Calculated properties

Within r2SCAN+rVV10, a Ni3S2(01-12)/KCuO2(110) stack is found to have a minimum distance across the interface d_min of 1.81 Å and an interface dipole (ID) of 1.57 eV. Within r2SCAN+rVV10, a CaTiO3(010)/ZnSnP2(100) stack is found to have a W_sep of 0.608 J m-2, a minimum distance across the interface d_min of 1.59 Å and an interface dipole (ID) of -0.617 eV. Within r2SCAN+rVV10, a TiGe2(010)/Bi(0001) stack is found to have a W_sep of 0.870 J m-2, a minimum distance across the interface d_min of 2.88 Å and a junction contact potential of 0.488 eV. a W(110)/Sr-ended SrHfO3(101) stack was studied in r2SCAN+rVV10 with HSE06 band edges, where its Schottky barrier height for electrons equals 1.55 eV. Within r²SCAN, the (111) surface of Co6GaSn in P4/mmm is found to have an E_vac − E_F of 4.40 eV. Within r2SCAN+rVV10, a CoAl(110)/V2C(111) stack is found to have a W_sep of 3.44 J m-2, an adhesion energy W_ad (capped at twice the metal's surface energy) of 3.44 J m-2, a θ_c of 73.2 degrees and an interfacial distance of 1.59 Å. Within G0W0@r2SCAN, with the vacuum from r2SCAN, the (010) surface of scandium disilicate in P21/c is found to have a G₀W₀ ionisation potential (IP) of 9.59 eV and an EA (G0W0) of 1.53 eV. C2/c SrAl4O7(001) on P-4m2 CdZnTe2(112) [zincblende (110)], fit 2 was studied in r2SCAN+rVV10, where its W_sep equals 0.733 J m-2, its minimum distance across the interface d_min equals 1.96 Å and its interface dipole (ID) equals -0.437 eV. Within r2SCAN+rVV10, a PrCd(111)/rhombohedral MoS2(0001) stack (remark: this method failed a lab check: work of separation) is found to have a W_sep of 1.19 J m-2. Within r2SCAN+rVV10, an Au(100)/Rb2HgO2(001) stack, fit 2 is found to have a minimum distance across the interface d_min of 3.40 Å and an interface dipole (ID) of 2.23 eV. bilayer HgPSe3 was studied in r2SCAN+rVV10, where its out-of-plane interlayer force constant per unit area equals 47.7 GPa/nm, its shear-mode force constant per unit area equals 10.5 GPa/nm and its interlayer gap between outermost atomic planes equals 2.52 Å. Within r2SCAN+rVV10, Fm-3m LaMg3(111) on P63/mmc Ru(10-11), fit 4 is found to have a W_sep of 3.41 J m-2, a minimum distance across the interface d_min of 2.50 Å and a junction contact potential of -1.66 eV.